## Ba2CaGe2N2 (10-1) (P2_1/m)
r2SCAN meta-GGA results
work function Φ: 2.3 eV

## LaOSn (P4/nmm)
r2SCAN meta-GGA results
average volume per atom: 23 Å³/atom